First-principles data

1. acetylacetone (enol) adsorbed on fluorinated wurtzite ZnO(0001), with 5.6 bridging F per nm², coverage 0.92 per nm², intact: HSE06-D3//r2SCAN+rVV10 (remark: not checked against measurements; the slab has an unscreened polarization field; a bond of the surface opens) adsorption energy (negative if bound) -1.71 eV